First-principles data

Task: estimate the RPBE//rev-vdW-DF2 result for the reaction MoO2Br2* + SiI3* → MoO2Br* + SiBrI3* on Si-terminated Mo5Si3(110) (remark: this method puts whole depositions too far uphill).
Answer: reaction energy at infinite separation of the adsorbed species -0.60 eV

Task: estimate the transition-state theory on PBE0-D3(BJ) on r2SCAN+rVV10 geometries result for one H2O molecule in La2Si2O7 with an amorphous structure (remark: not checked against measurements; a learned potential made the glass; for the intact gas, which may also react with the glass; uncertain by an order of magnitude or more; a real film may be far more permeable; in some cells what the saddle joins is unconfirmed, or the barrier is only a lower bound for its path, or a lower path may be missing).
Answer: common logarithm of the infinite-dilution permeability in mol m⁻¹ s⁻¹ Pa⁻¹ at T = 200 °C (median of 5 supercells) -25.5, common logarithm of the infinite-dilution permeability in mol m⁻¹ s⁻¹ Pa⁻¹ at T = 400 °C (median of 5 supercells) -22.9 and common logarithm of the infinite-dilution permeability in mol m⁻¹ s⁻¹ Pa⁻¹ at T = 900 °C (median of 5 supercells) -20.1

Q: What does PBEsol + Landauer transport give for Al substituting for Si at the Σ9 (221)[1-10] symmetric tilt grain boundary in fluorite CoSi2 (0.79 solute atoms per nm²) (remark: the same calculation in r2SCAN missed its lab check on pure metals' clean boundaries; may not be converged)?
A: The impurity-induced excess boundary resistance (resistance × area) is -0.080 fΩ m², the RA product is 1.81 fΩ m², the average electron reflection coefficient is 59.8 % and the area-normalised Landauer conductance, G/A is 0.3299 ×10¹⁵ S/m².

Task: estimate the r2SCAN meta-GGA result for Sc migration by the vacancy mechanism in bixbyite In2O3 (space group Ia-3) (path: the lowest for long-range travel, on In's site, paired with a vacancy of In, charge -3) (remark: a rival form or path lies close; not checked against measurements).
Answer: energy barrier to migration with the cell volume changed hydrostatically by -1.5% 2.287 eV, energy barrier to migration with the cell volume changed hydrostatically by +1.5% 2.227 eV, diffusion barrier with -2% equibiaxial strain applied in the (001) plane (most favourable orientation) 2.065 eV, diffusion barrier with +2% equibiaxial strain applied in the (001) plane (most favourable orientation) 2.074 eV, lowest migration barrier over all orientations with uniaxial stress along [110] giving -1% strain 2.237 eV and lowest migration barrier over all orientations with uniaxial stress along [110] giving +1% strain 2.253 eV

Task: estimate the r2SCAN meta-GGA result for a Ga atom (with a share of the trapped electrons; neighbours O at 1.91, 1.91 and 2.01 Å; nearest metal In at 2.86 Å; 1.44 Å from the defect) at an O vacancy with one H 2.9 Å away (charge -1; as H on metal; the missing O was bonded to 2 In, 1 Ga and 1 Zn; the metals nearest to the vacant site are Ga at 1.4 Å, In at 2.0 Å, In at 2.2 Å, Zn at 2.4 Å and Ga at 3.2 Å) in amorphous phase of In-Ga-Zn-O with 3:1:1 cation stoichiometry (remark: such values missed their lab check; a learned potential made the glass; the structure isn't a minimum in HSE06; it may ionize in a larger cell; metals trap two of the electrons, and in HSE06 such forms are almost never as stable as charge +1).
Answer: C_Q(⁷¹Ga) -24.3 MHz and electric field gradient asymmetry parameter 0.70

Q: What does HSE06+D3(BJ) give for a Se vacancy with added F near the interface of amorphous Al2O3 on monolayer WSe2 (1.6 Å into the monolayer WSe2 from interface 1) (remark: one site in one model; shallow levels aren't counted; includes a wider rearrangement of the stack)?
A: The charge state of lowest formation energy for EF at the WSe2 monolayer VBM is 1 e and the stable charge state with the Fermi level at the conduction band minimum of monolayer WSe2 is -2 e.

Task: estimate the transition-state theory on r2SCAN+rVV10 with PBEsol's prefactor result for an adsorbed Ag monomer at a type-B step (triangular microfacet) on Pt(111) (remark: this method missed its lab check on barriers; the slab's magnetism may be an artefact).
Answer: terrace diffusion hop rate per path at 25 °C 2.2e+10 s⁻¹ and terrace diffusion hop rate per path at 100 °C 5.2e+10 s⁻¹

Q: What does PW6B95-D3(BJ)//ωB97X-D3(BJ) give for the vapor-phase oxidative addition (OA) step Ru(CO)4 + H2S → RuH(SH)(CO)4 (remark: the same calculation in ωB97M-V missed its lab check on activation energies)?
A: The activation enthalpy at 298 K relative to the separated reactants on the singlet surface is -19.7 kJ mol⁻¹.

Q: What does r2SCAN on HSE06 geometries give for the In_Si–S_Si pair in c-Si (charge 0, spin 1/2, about C3v symmetry, nucleus: Si with 4 Si at 2.36 to 2.37 Å, 5.87 Å from the atom with the most spin, mean of 6 alike) (remark: probably depends on the cell's size)?
A: The Voronoi spin population of the atom is 0.009 electrons.

Q: What does r2SCAN+rVV10 give for the reaction H(g) + F* → HF(g) (abstraction by a radical) at a surface C atom on otherwise H-terminated diamond (111) surface (a neighbouring C bears H, 0.88 nm² cell)?
A: The ZPE(TS) − ZPE(adsorbed state) is -0.01 eV, the ΔE_ZPE of the TS with respect to the separated reactants is 0.01 eV, the ZPE contribution to the adsorption energy of the precursor state before reaction is 0.01 eV and the ZPE(separated products) − ZPE(separated reactants) is 0.15 eV.

Task: estimate the r2SCAN+rVV10 result for CH4 adsorbed on bare Ru(10-10) (coverage 1.09 per nm², intact).
Answer: Bader charge on the adsorbate (net, positive for electron loss) 0.00 e and work function change upon adsorption -0.44 eV

Q: What does LAK on r2SCAN geometries give for an O atom (bonded to 3 In and 1 Zn; 3.28 Å from the defect) at an O vacancy (charge 0; the missing O was bonded to 3 Zn; nearest metals Zn at 1.5 Å, Zn at 1.7 Å, Zn at 1.7 Å, Zn at 2.9 Å and Zn at 3.2 Å) in amorphous indium zinc oxide with an atomic In:Zn ratio of 1:2 (remark: such values missed their lab check; a learned potential made the glass)?
A: The oxygen-17 quadrupolar coupling C_Q is -2.05 MHz.